{"compound": "AlIr", "space_group": "#221", "system": "nitrogen atoms inserted at random interstitial positions, 11.8 per 100 lattice sites, initial site selected by a machine-learning potential", "method": "PBEsol", "remark": "the interstitials may not be on their most stable site; many interstitials left their starting site", "typical N–N nearest-neighbor distance [Å]": 2.78, "typical separation of N from its nearest Al neighbour [Å]": 1.87, "typical separation of N from its nearest Ir neighbour [Å]": 2.03, "typical Al–Al nearest-neighbor distance [Å]": 2.90, "typical separation of Al from its nearest Ir neighbour [Å]": 2.50, "typical Ir–Ir nearest-neighbor distance [Å]": 2.86}